Computed values

| Crystal | Space group | Functional | Debye temperature from elastic constants [K] |
|---|---|---|---|
| BaZnCdGa2 | Imm2 | HSE06 | 254.4 |